DFT results

Compound	Space group	Case	Functional	Magnetic moment [μB per atom]
orthorhombic MnSr<sub>2</sub>O<sub>3</sub>	Immm	at the lattice parameters of Sr<sub>2</sub>CuO<sub>3</sub>	r²SCAN	0.59
orthorhombic Ga<sub>2</sub>In<sub>2</sub>Co<sub>2</sub>Fe	Fmmm	-	LDA (VWN)	0.00